1. GdSI, Cl substituting for S ($\mathrm{Cl_{S}}$) in a sheet, site fraction 1/12: HSE E$_{vac}$ − E$_{VBM}$ 3.93 eV
2. Hg$_{2}$ZnSTe$_{2}$ (I$\bar{4}$m2), (100) face, 10.9 Å thick: HSEsol E$_{vac}$ − E$_{VBM}$ 5.50 eV
3. HfAuN (I4/mmm), (100) face, 3.9 Å thick: optB88-vdW E$_{vac}$ − E$_{VBM}$ 4.85 eV
4. WMoS$_{2}$Te$_{2}$, neutral W vacancy ($\mathrm{V_{W}}$) in a sheet, supercell of 36 atoms: HSE (remark: doubtful) E$_{vac}$ − E$_{VBM}$ 4.59 eV